Calculated properties

Q: What does MACE-MPA-0 (machine-learned potential) give for BiSb (P2₁/m)?
A: The incompressibility is 31 GPa.

Task: estimate the r²SCAN+D3(BJ) result for CdSnO₂ (P4/nmm) (under 1 GPa pressure).
Answer: calculated band gap 1.04 eV

Q: What does PET-OMat-S (machine-learned potential) give for RuIr₂NiSi₈ (Cm)?
A: The incompressibility is 168 GPa.

Task: estimate the PBE+D3(BJ) result for SrZnAsI (Pmm2).
Answer: calculated band gap 0.93 eV

Q: What does GGA-PBE give for VNb₂TaO₈ (Cmmm)?
A: The enthalpy of formation is -2.60 eV atom⁻¹.

Task: estimate the GGA-PBE result for TaMo₂Cu₂Al₆ (Cm) (+0.8% (001) biaxial strain).
Answer: volume 15.2 Å³ per atom

Q: What does TPSS give for SrMoN2 (P4/nmm) (at 20 GPa)?
A: The average DOS within approximately ±0.2 eV of the Fermi level is 0.505 states/eV per atom, the degree of spin polarisation around EF is -4.04 % and the maximum spin magnetic moment on a single atom is 0.630 μB.

Q: What does rev-vdW-DF2 give for Nb₇MoN₈ (Pmm2) (+0.8% (010) biaxial strain)?
A: The average DOS within approximately ±0.4 eV of the Fermi level is 0.231 states/eV per atom.